DFT results

At the r²SCAN molecular dynamics level, the recoil ejection of HfF3 from the surface of reconstruction of clean monoclinic HfO₂(001) in which 2 F were then put in place of O at 2.8 per nm² (outward-normal kick to the whole HfF₃ group incl. shared ligands, 4 Hf-O and 3 F-Hf bonds to the surface, Hf 1.60 Å below the highest atom, 1.06 nm² cell, 0 K, one trajectory, 30.52 eV recoil) shows a greatest force pulling the HfF3 back of 8.95 eV/Å, a rise of the HfF3 at the greatest force of 0.68 Å, an angle of its flight from the normal (as the HfF3 comes clear) of 16 degrees, a kinetic energy of its lateral motion (as the HfF3 comes clear) of 0.21 eV, a kinetic energy of its rotation and vibration (as the HfF3 comes clear) of 0.46 eV and a kinetic energy of the slab (as the HfF3 comes clear) of 6.26 eV.